crystal	space group	case	theory	softest optical mode frequency at q = 0 (negative if unstable) [cm-1]
CuV2ZrN	P4/mmm, #123	lattice parameters set to ZrTi2CuN values	PBEsol	81.03
Li2GaBS4	I-4	-	HSE06	136.3
InPtAu2	I4/mmm, #139	-	PET-MAD-S 1.6 (machine-learned potential)	50.61
As4Se5	P21/m, #11	at p = 1.5 GPa	MACE-MPA-0+D3(BJ) (machine-learned potential)	16.32